Computed values

We ran rVV10 on a Ga-for-Ti substitution in tin titanium oxide (SnTiO3) (#2) (1 in every 6 substituted) (remark: doubtful: it relaxed to a cell whose proportions differ from the given one's by over 8%) and found that its energy of substitution is 5.03 eV.
We ran DFT-r2SCAN on the (11-20) facet of InNb4C2Se (#187) (8.1 Å thick layer) and found that its average DOS within approximately ±0.2 eV of the Fermi level is 0.488 states/eV per atom.